{"formula": "gaseous Si(CF3)3", "case": "name: tris(trifluoromethyl)silicon", "xc": "ωB97M-V without VV10//ωB97X-D3(BJ)", "remark": "not checked against measurements", "mean static electronic polarizability ⟨α⟩ [Å³]": 11.0}
{"formula": "beta-silicon nitride", "case": "As incorporated on the N sublattice (AsN), orientation-averaged, defect conc. 1E20/cm3, N site (Wyckoff 6h), net charge +2, interstitial-like As next to the vacated site, excl. carrier scattering of phonons", "xc": "HSE06 (partly with r²SCAN force constants) + T-matrix and Boltzmann transport", "remark": "the same calculation in r2SCAN missed its lab check on dopants that give free carriers; the defect's scattering is probably a little low; this method makes the pure crystal's conductivity far too high; a defect's relative effect may be much too large", "κL reduction at 300 K [%]": 71}
{"formula": "bare TiN(100)", "case": "reaction [C2H6N]* + MoCp2H2 → H* + [C2H6N]MoH(C5H5)2 (MoCp2H2 = bis(cyclopentadienyl)dihydridomolybdenum) at a full inhibitor layer of bis(dimethylamino)dimethylsilane (bound by SiMe2(NMe2)2 → SiC4H12N* + C2H6N*; 1.1 per nm²), 1.78 nm² cell, gas at 10 Pa", "xc": "transition-state theory on rev-vdW-DF2//r²SCAN+rVV10", "remark": "not checked against measurements; from a constrained structure, not a true saddle; its electronic state is in doubt; the true top may be higher; with estimated vibrations", "lg(k/s⁻¹) for the reaction starting from the adsorbed state, 250 °C": -15.0}
{"formula": "fluorinated α-Al2O3(0001), with 15.3 F per nm²", "case": "ligand transfer F* + AlCl(CH3)2 → Cl* + AlF(CH3)2, which hands Cl to a top Al atom (originally bonded to 3 O and 3 F; already with 1 Cl in place of as many F), 1.37 nm² cell", "xc": "r²SCAN+rVV10", "remark": "not checked against measurements; a surface atom is also pulled from its site", "energy change from the separated reactants to the products as adsorbed, desorption not included [eV]": 0.54}